Sr2AlPaO6 (P21/c, monoclinic) was studied in r²SCAN, where its theoretical least direct gap with spin-orbit coupling equals 3.56 eV.

Within r²SCAN, IrSiS (P21, monoclinic) is found to have a shear modulus of 111 GPa, a Young's modulus of 275 GPa, a Poisson ratio of 0.24, a density of 8.84 g/cm³, a hydrostatic bulk modulus of 177 GPa and a universal anisotropy index of 0.34.

Rb5O2Cl2 (C2/m, monoclinic) was studied in HSE, where its sizes of the largest moments within atomic spheres (O) equals 0.51 μB.

Within r²SCAN shifted to the HSE06 gap, Rb2NaAl6F21 (C2, monoclinic) is found to have an onset of direct absorption at 1 per μm of 9.81 eV, a theoretical onset above band gap of 0.24 eV, an onset of direct absorption at 10 per μm of 10.90 eV, a direct absorption at 589 nm of 0.00 per μm and an efficiency of an ideal solar cell 0.5 μm thick by direct absorption of 0.0 %.

CaNiTi(PO4)3 (R3c) was studied in r²SCAN+U, where its site moments (Ni) equals 1.39 μB.

KTlSiSeS2 (C2/m) was studied in r²SCAN+rVV10, where its field gradient Vzz (K) equals 1.11 ×10²¹ V/m², its field gradient's asymmetry (K) equals 0.42, its quadrupole coupling size (K) equals 1.62 MHz, its highest NQR line (K) equals 0.833 MHz, its field gradient Vzz (Tl) equals 6.79 ×10²¹ V/m² and its field gradient's asymmetry (Tl) equals 0.58.

Ba3Ag2Zn (Pnma) was studied in r²SCAN, where its field gradient Vzz (Zn) equals 2.55 ×10²¹ V/m², its field gradient's asymmetry (Zn) equals 0.32, its quadrupole coupling size (Zn) equals 7.51 MHz and its highest NQR line (Zn) equals 2.21 MHz.

Cr2NiRh (P4/mmm, tetragonal) was studied in r²SCAN, where its mean Bader charge (Cr) equals 0.70 e, its mean Bader charge (Ni) equals -0.46 e and its mean Bader charge (Rh) equals -0.94 e.